| crystal | system | method | remark | atoms-in-molecules (AIM) charge on Mo in the ground state [e] | final-state partial charge on Mo from Bader analysis, including the charge of the core hole [e] | highest minus lowest initial-state Mo 3d5/2 core-level shift (CLS) among like atoms [eV] |
|---|---|---|---|---|---|---|
| Mo(110) with one threefold-site O atom per two top-layer Mo atoms (2×1 periodicity) | surface Mo atom (bonded to O and 10 Mo, and to O of the adsorbate; 1.1 Å below the adsorbate-free surface's top heavy atom; one of 4 alike) beside reacted H2O2 (split into 2 × OH (on Mo)), coverage 0.89 per nm² | r²SCAN on r²SCAN+rVV10 geometries | other products may be lower | 0.54 | 0.09 | 0.07 |